At the HSE06 level, C15H11N5O [P-1, triclinic] shows a theoretical least direct gap of 2.88 eV and a theoretical band gap with spin-orbit coupling of 2.84 eV. At the r2SCAN+rVV10 level, C8H22Al2F2N2O8P2 [P-1] shows an electrons per atom (filled shells, F 2p) of 5.7 and a band centre from the valence band top (filled shells, F 2p) of -2.56 eV. According to r2SCAN+rVV10, Ga2SnBi2 intermetallic [I4/mmm, tetragonal] (remark: metallic, and in good metals electrons carry most of the heat) has a bulk over shear modulus of 4.45, a longitudinal sound speed of 2.86 km/s, a transverse sound speed of 1.19 km/s, a mean sound speed of 1.35 km/s, a Debye temperature of 136 K and a minimum lattice thermal conductivity of 0.33 W/(m K). At the r2SCAN level, ordered W1.5Mo1.5Al [R32, rhombohedral] shows a reflectance (450 nm) of 56 %, a reflectance (550 nm) of 58 %, a reflectance (633 nm) of 58 % and a reflectance (650 nm) of 58 %. According to r2SCAN, TiCu6Zn intermetallic [C2/m, monoclinic] has a permittivity at 633 nm (ε1) of 3.0 and a permittivity at 633 nm (ε2) of 31. According to r2SCAN, ordered NaGa0.5Al0.5O2 [I-4, tetragonal] has a theoretical least direct gap of 4.36 eV. At the r2SCAN level, ZrRhIn intermetallic [P-62m, hexagonal] shows a reflectance (450 nm) of 53 %, a reflectance (550 nm) of 54 %, a reflectance (633 nm) of 53 % and a reflectance (650 nm) of 53 %. At the r2SCAN+U level, Na2Sc2VO6 (sodium scandium vanadium oxide) [C2/m, monoclinic] shows an energy above hull of 81 meV/atom and a density of 3.49 g/cm³.